First-principles data

crystal; space group; theory; remark; result
P-3m1 SrMg2Bi2(0001) on P-3m1 BaMg2Bi2(0001), fit 2; -; r2SCAN+rVV10; -; "work of separation (WoS) 1.24 J/m2; shortest distance across the interface 2.95 angstrom; interface dipole potential 0.0192 eV"
tantalum nickel phosphide Ta₄NiP; Pmc2₁; r²SCAN; -; "theoretical density 14.40 g/cc; E_hull (compound itself excluded from the hull) 173 meV per atom; atomization energy per atom 7.10 eV per atom; Fermi-level density of states 0.68 per eV per atom"
SiO₂(101) (P4₁2₁2)/CdCl₂(0001) (R3̄m); -; r2SCAN+rVV10 with HSE06 band edges; -; "valence band offset E_v(film) − E_v(substrate) 0.354 eV; conduction band offset E_c(film) − E_c(substrate) 3.05 eV"
CdS(112̄0) (P6₃mc)/Nb₂O₅(111) (C2/c); -; r2SCAN+rVV10 with HSE06 band edges; -; "valence band offset E_v(film) − E_v(substrate) 1.34 eV; conduction band offset E_c(film) − E_c(substrate) -0.574 eV"
scandium aluminum oxide Sc₆Al₂O; Fm3̄m; r²SCAN; -; "shear elastic modulus 44 GPa; Young's modulus 112 GPa"
Sc5Co2Bi; P4/mmm; r²SCAN; -; E_form -0.39 eV per atom
NdGaO₃(110) (Pnma)/Nb₂O₅(100) (C2/c); -; r2SCAN+rVV10 with HSE06 band edges; 4f levels left out; "valence band offset E_v(film) − E_v(substrate) -0.352 eV; conduction band offset E_c(film) − E_c(substrate) 1.22 eV"
Pm-3m KMgF3(100) on Amm2 BaTiO3(010), fit 3; -; r2SCAN+rVV10 with HSE06 band edges; -; "valence band offset E_v(film) − E_v(substrate) -2.59 eV; conduction band offset E_c(film) − E_c(substrate) 3.69 eV"
MoTe2 on HfSe2; -; r2SCAN+rVV10 with HSE06 band edges; this method failed a lab check: barrier for holes; valence band offset E_v(bottom layer) − E_v(top layer) -0.715 eV
ordered InBr₀.₅Cl₀.₅; Pmc2₁; r2SCAN+rVV10; -; "theoretical density 4.79 g/cc; E_hull (compound itself excluded from the hull) 16 meV per atom; atomization energy per atom 2.88 eV per atom"
Fm-3m KCl(100) on P63mc MgTe(10-10); -; r2SCAN+rVV10; -; "work of separation (WoS) 0.337 J/m2; shortest distance across the interface 2.44 angstrom; interface dipole potential -1.99 eV"
ZnO(112̄0) (P6₃mc) covered by GaN(112̄0) (P6₃mc), fit 2; -; r2SCAN+rVV10; -; "work of separation (WoS) 3.44 J/m2; shortest distance across the interface 1.93 angstrom; interface dipole potential 0.152 eV"
Si(111) (Fd3̄m) covered by ZrSiO₄(100) (I4₁/amd); -; r2SCAN+rVV10; -; shortest distance across the interface 1.78 angstrom
ZrNb₃Re₄ intermetallic; Im3̄m; r²SCAN; -; volume 16.6 A^3/atom
NaCl(100) (Fm3̄m) contacted by Co₂FeAl(110) (Fm3̄m), fit 3; -; r2SCAN+rVV10 with HSE06 band edges; this method failed a lab check: a barrier's change between two metals on one substrate; "E_c − E_F at the interface 2.81 eV; E_F − E_v at the interface 3.87 eV"
BaSe(100) (Fm3̄m)/InSb(100) (F4̄3m); -; r2SCAN+rVV10 with HSE06 band edges; -; "valence band offset E_v(film) − E_v(substrate) -1.71 eV; conduction band offset E_c(film) − E_c(substrate) 0.873 eV"
CaO(100) (Fm3̄m) covered by Sb(011̄5) (R3̄m); -; r2SCAN+rVV10; this method failed a lab check: work of separation; work of separation (WoS) 0.319 J/m2
Fm-3m NaI(100) on Fm-3m KBr(100), fit 2; -; r2SCAN+rVV10; -; "work of separation (WoS) 0.158 J/m2; shortest distance across the interface 3.11 angstrom; interface dipole potential 0.495 eV"
Ti₅Ge₃–Cd₂SeTe(001) interface; -; r²SCAN; -; γ_int 0.200 J/m2
a-Ta₂Ti₂O₉/GaN; -; r²SCAN; a learned potential made the glass; "dielectric film density 5.25 g/cc; gate dielectric optical permittivity ε_opt 4.21"
V(110) (Im3̄m) covered by PdCoO₂(011̄2) (R3̄m); -; r2SCAN+rVV10; -; "work of separation (WoS) 4.31 J/m2; shortest distance across the interface 1.83 angstrom; work function difference (film minus the substrate) 0.194 eV"
GaAs(110) (F4̄3m)/Ba₃As₁₄(010) (P2₁/c), fit 2; -; r2SCAN+rVV10 with HSE06 band edges; -; "valence band offset E_v(film) − E_v(substrate) 0.921 eV; conduction band offset E_c(film) − E_c(substrate) 0.468 eV"
SnO₂(101) (P4₂/mnm) covered by Pt₃Ge(101) (I4/mcm); -; r2SCAN+rVV10; -; "shortest distance across the interface 1.84 angstrom; interface dipole potential -0.985 eV"
I41/amd ZrSiO4(100) on P63/m Ba4Ta2O9(10-12); -; r2SCAN+rVV10 with HSE06 band edges; -; "valence band offset E_v(film) − E_v(substrate) -0.858 eV; conduction band offset E_c(film) − E_c(substrate) 0.0318 eV"
P-3m1 Mg3Sb2(0001) on Pnma MoO3(100); -; r2SCAN+rVV10; -; "work of separation (WoS) 1.31 J/m2; shortest distance across the interface 1.95 angstrom; interface dipole potential -3.07 eV"
P42/mnm TiO2(100) on Pnma GeSe(100); -; r2SCAN+rVV10 with HSE06 band edges; -; "valence band offset E_v(film) − E_v(substrate) -2.74 eV; conduction band offset E_c(film) − E_c(substrate) -0.700 eV"
Zn₂SnO₄(100) (Imma) [spinel (110)] covered by NaBr(100) (Fm3̄m), fit 3; -; r2SCAN+rVV10; -; "work of separation (WoS) 0.741 J/m2; shortest distance across the interface 2.19 angstrom; interface dipole potential -0.675 eV"
SrO(100) (Fm3̄m) covered by Ru(101̄1) (P6₃/mmc); -; r2SCAN+rVV10; -; "shortest distance across the interface 2.07 angstrom; interface dipole potential 2.76 eV"
Os3Al on amorphous ZrO2; -; r²SCAN; a learned potential made the glass; "metal work function after separation from the dielectric 4.48 eV; rigid work of separation 2.60 J/m2"
Cr(110)/lithium niobate-type LiNbO₃(112̄0); -; r2SCAN+rVV10; -; interfacial distance 1.29 angstrom
NiWO₄(010) (P2/c)/Si₂N₂O(010) (Cmc2₁); -; r2SCAN+rVV10 with HSE06 band edges; -; "valence band offset E_v(film) − E_v(substrate) -1.47 eV; conduction band offset E_c(film) − E_c(substrate) -4.23 eV"
GaAs(100) (F4̄3m) covered by Au(100) (Fm3̄m), fit 3; -; r2SCAN+rVV10; -; "shortest distance across the interface 2.57 angstrom; interface dipole potential -0.676 eV"